Simulation summary

compound & space group & system & functional & 50% quantile of the κL-weighted phonon frequency distribution [cm-1] & 90% quantile of the κL-weighted phonon frequency distribution [cm-1] \\
\hline
iron titanium oxide (Fe2TiO5) & C2/c & at 300 kelvin & r2SCAN+U & 80 & 244 \\
niobium selenide (Nb2Se9) & P-1 & at 300 kelvin & r2SCAN+rVV10 & 28 & 59 \\
ordered SrSe0.2S0.8 & C2/m & at 300 kelvin & r2SCAN+rVV10 & 58 & 125 \\
MnGe2F6 & P21/c & at 300 kelvin & r2SCAN+U & 35 & 218 \\